First-principles data

With DFT (PBEsol), we obtain for a (100) slab of Ca2AsH (P4/nmm, #129) (10.9 Å thin film) a surface energy γ of 0.68 J/m2.
Calculations on a (010) slab of V2Se3 (P21/m, #11) (8.2 Å thin film) with PET-OMat-S (machine-learned potential) yield a surface energy γ of 0.55 J/m2.
Calculations on a (001) slab of NiV2O6 (nickel metavanadate) (C2/c, #15) (10.6 Å thin film) with PET-OMat-S (machine-learned potential) yield a surface energy γ of 0.75 J/m2.
With r2SCAN meta-GGA, we obtain for a (101) slab of Y3Ag2In (P4/mmm, #123) (6.8 Å thin film) a surface energy γ of 1.20 J/m2.
With EAM (force field), we obtain for a (10-10) slab of TiPdAl (P63/mmc, #194) (15.4 Å thin film) a surface energy γ of 1.34 J/m2.
With SevenNet-0 (machine-learned potential), we obtain for a (110) slab of VMnAl2 (F-43m, #216) (8.3 Å thin film) a surface energy γ of 1.62 J/m2.
Calculations on the (100) surface of LaRu2Si2N (I4/mmm) (4.1 Å film) with DFT (PBEsol) yield a surface energy γ of 1.99 J/m2.
With DFT (PBEsol), we obtain for a (11-20) slab of BaTiSe3 (barium titanium selenide) (P3m1, #156) (4.5 Å thin film) a surface energy γ of 0.10 J/m2.
Calculations on a (100) slab of Cs2HgClBr3 (Immm, #71) (5.4 Å thin film) with PET-OMAD-S+D3(BJ) (machine-learned potential) yield a surface energy γ of 0.23 J/m2.
Calculations on the (10-10) surface of Ba2MgSn6 (P-3m1) (18.0 Å film) with r2SCAN meta-GGA yield a surface energy γ of 0.39 J/m2.
With DFT (PBEsol), we obtain for a (010) slab of CoPt3Ni3 (Imm2, #44) (3.6 Å thin film) a surface energy γ of 2.39 J/m2.
Calculations on a (001) slab of MgTaGe (P4/nmm, #129) (14.0 Å thin film) with DFT-LDA (remark: doubtful: it includes the strain energy of another functional's geometry) yield a surface energy γ of 1.00 J/m2.
With SOGGA, we obtain for a (001) slab of Ti3Ga2N (P4132, #213) (10.2 Å thin film) (remark: doubtful: it includes the strain energy of another functional's geometry) a surface energy γ of 2.42 J/m2.
With HSE06 hybrid DFT, we obtain for a (100) slab of BaPtNiAl5 (Imm2, #44) (10.3 Å thin film) (remark: doubtful: it includes the strain energy of another functional's geometry) a surface energy γ of 1.32 J/m2.
Calculations on a (11-20) slab of MgZn2SSe2 (P3m1, #156) (4.0 Å thin film) with PET-MAD-S 1.6 (machine-learned potential) yield a surface energy γ of 0.38 J/m2.
Calculations on a (010) slab of NaO2Br (P21/c, #14) (17.0 Å thin film) with DFT (PBEsol) yield a surface energy γ of 0.17 J/m2.
Calculations on a (010) slab of InAl2P2Sb (Imm2, #44) (12.4 Å thin film) with HSE06 hybrid DFT yield a surface energy γ of 0.68 J/m2.
With DFT-LDA, we obtain for a (001) slab of YAu2 (I4/mmm, #139) (17.9 Å thin film) (remark: doubtful: it includes the strain energy of another functional's geometry) a surface energy γ of 1.60 J/m2.
Calculations on the (010) surface of Y3Sc2InN6 (Cmmm) (21.3 Å film) with HSEsol (remark: doubtful: it includes the strain energy of another functional's geometry) yield a surface energy γ of 1.20 J/m2.
Calculations on a (11-20) slab of Ba2RhNi (R3m, #160) (4.2 Å thin film) with HISS (remark: doubtful: it includes the strain energy of another functional's geometry) yield a surface energy γ of 0.33 J/m2.
Calculations on a (100) slab of Li2BaSiTe4 (I-42m, #121) (15.0 Å thin film) with r2SCAN meta-GGA yield a surface energy γ of 0.32 J/m2.
With WC, we obtain for the (100) surface of LuAgTe2 (P-421m) (6.9 Å film) (remark: doubtful: it includes the strain energy of another functional's geometry) a surface energy γ of 0.45 J/m2.
With WC, we obtain for the (110) surface of Y2IrNi (Fm-3m) (11.9 Å film) (remark: doubtful: it includes the strain energy of another functional's geometry) a surface energy γ of 1.33 J/m2.
Calculations on a (100) slab of MgAgCu2 (I-4m2, #119) (7.7 Å thin film) with DFT-LDA (remark: doubtful: it includes the strain energy of another functional's geometry) yield a surface energy γ of 1.41 J/m2.
Calculations on a (110) slab of SrHN (I4mm, #107) (10.6 Å thin film) with HISS (remark: doubtful: it includes the strain energy of another functional's geometry) yield a surface energy γ of 0.22 J/m2.
Calculations on a (0001) slab of Mn2Ga2Si (P-3m1, #164) (14.9 Å thin film) with CHGNet 0.3.0 (machine-learned potential) yield a surface energy γ of 0.51 J/m2.
Calculations on the (100) surface of VRh4Pt4 (I4/mmm) (8.1 Å film) with HSE06 hybrid DFT (remark: doubtful: it includes the strain energy of another functional's geometry) yield a surface energy γ of 2.48 J/m2.
With HSE06 hybrid DFT, we obtain for a (101) slab of Sc4Zn (I4/mmm, #139) (9.6 Å thin film) (remark: doubtful: it includes the strain energy of another functional's geometry) a surface energy γ of 1.43 J/m2.
With r2SCAN+SOC, we obtain for a (110) slab of Ag2HgGeS2Se2 (Fmm2, #42) (5.8 Å thin film) (remark: doubtful: it includes the strain energy of another functional's geometry) a surface energy γ of 0.41 J/m2.
With rev-vdW-DF2, we obtain for a (010) slab of AgCuO2 (P21/c, #14) (8.2 Å thin film) (remark: doubtful: it includes the strain energy of another functional's geometry) a surface energy γ of 1.32 J/m2.
Calculations on a (100) slab of IrCo7Ni2 (C2/m, #12) (12.5 Å thin film) with r2SCAN meta-GGA (remark: doubtful: it includes the strain energy of another functional's geometry) yield a surface energy γ of 2.58 J/m2.
With DFT (PBEsol), we obtain for a (101) slab of HfTi3Mn2 (P4/mmm, #123) (8.6 Å thin film) a surface energy γ of 2.28 J/m2.